| formula | symmetry | case | theory | result |
|---|---|---|---|---|
| InGa3 | I4/mmm | - | HSE06 | density of states within about 0.2 eV of the Fermi level 0.331 states/eV per atom; mean Fermi velocity 17.01 10⁵ m/s |
| intermetallic Rh2Ga5(001) surface | C2/c, monoclinic | 10.7-Å-thick slab | r2SCAN | density of states within about 0.2 eV of the Fermi level 0.279 states/eV per atom |